Simulation summary

We ran r²SCAN+U on ZnFeRhO4 (Imma) and found that its calculated min. direct gap is 1.16 eV and its calculated E_g^SOC is 1.13 eV.
We ran DFT-r2SCAN on Sr6Rh5O15 (R32) and found that its calculated min. direct gap is 0.35 eV.